First-principles data

Crystal; Space group; expt.; Theory; Bulk modulus B0 [GPa]
alpha-Co; P63/mmc, No. 194; bulk modulus = 191.4 GPa (300 K); vdW-DF-cx; 240